{"formula": "Cs3AgF6", "sg": "I4/mmm", "xc": "r²SCAN shifted to the HSE06 gap", "static refractive index n(0)": 1.61, "electronic part of the relative permittivity (εel)": 2.60, "RI at 589 nm": 1.67, "double refraction at long wavelengths": 0.172, "birefringence value (Δn) at λ = 589 nm": 0.239, "E_onset (direct absorption, α = 1/μm) [eV]": 2.35}
{"formula": "Sr2LaFe3O9", "sg": "P-3m1", "xc": "r²SCAN+U", "⟨q_Bader⟩(Sr) [e]": 1.63, "⟨q_Bader⟩(La) [e]": 2.19, "⟨q_Bader⟩(Fe) [e]": 1.94, "⟨q_Bader⟩(O) [e]": -1.25}
{"formula": "Ba4Au3", "sg": "C2/m", "xc": "r2SCAN meta-GGA", "stiffness coefficient c44 [GPa]": 10.0, "stiffness coefficient c55 [GPa]": 9.5, "stiffness coefficient c66 [GPa]": 7.4, "stiffness coefficient c15 [GPa]": -2.9, "stiffness coefficient c25 [GPa]": 1.0, "stiffness coefficient c35 [GPa]": 1.1}
{"formula": "Rb2PdSe2", "sg": "Immm", "xc": "r²SCAN+rVV10 shifted to the HSE06 gap", "computed absorption onset relative to the band gap [eV]": 0.69, "E_onset (direct absorption, α = 10/μm) [eV]": 2.85, "direct-transition absorption coefficient α(589 nm) [per μm]": 0.00, "ideal PCE at 0.5 μm absorber thickness (direct transitions only) [%]": 7.8}
{"formula": "BaPdAgIn", "sg": "R3m", "xc": "r2SCAN meta-GGA", "real permittivity ε′ at 633 nm": -4.2, "imaginary part of the dielectric function at 633 nm": 6.3}
{"formula": "Na2Ba3Pd", "sg": "Cmmm", "xc": "r2SCAN meta-GGA", "Fermi-level DOS projected onto Ba 5d orbitals (per eV per Ba atom)": 0.76, "Fermi-level DOS projected onto Pd 4d orbitals (per eV per Pd atom)": 0.042}
{"formula": "Ba2PN3", "sg": "Cmce", "xc": "r2SCAN meta-GGA", "energy separation between the two highest valence bands [eV]": 0.00}
{"formula": "Heusler NdCu2In", "xc": "r2SCAN meta-GGA", "intensity reflection coefficient at 450 nm [%]": 45, "intensity reflection coefficient at 550 nm [%]": 54, "intensity reflection coefficient at 633 nm [%]": 50, "intensity reflection coefficient at 650 nm [%]": 49}